{"formula": "Si3H8* → SiH3SiH2SiH2* + H* elementary reaction on Si-terminated IrSi ((011) facet, axes b < a < c) with an F precoverage of 5.1 per nm²", "case": "surface cell area 1.57 nm²", "xc": "rev-vdW-DF2", "remark": "this method missed its lab check on clean surfaces' barriers; the clean surface's value is doubtful", "transition-state destabilization relative to the clean surface, both energies referenced to the gas (positive = less stable) [eV]": -0.15}
{"formula": "reaction Cu(P(CH3)3)(Cp)* → Cu(cyclo[CCHCHCHCH])(P(CH3)3)* + H* on Al-terminated θ-CuAl2(001) precovered with 6.0 C2H5 per nm²", "case": "surface cell area 1.83 nm²", "xc": "RPBE//rev-vdW-DF2", "remark": "the barrier may be too high, as the path starts above the reactants' lowest state; the surface itself rearranges; the layer rearranges into a higher form than its reference, and a lower one may exist; the search may have missed a lower arrangement of the layer; it binds differently on the clean surface", "transition-state destabilization relative to the clean surface, both energies referenced to the gas (positive = less stable) [eV]": 3.79}